DFT results

- (0001)-oriented hcp copper surface (P6_3/mmc), t_film = 10.5 Å: PW91 (remark: doubtful) density of states within about 0.2 eV of the Fermi level 0.299 states/eV per atom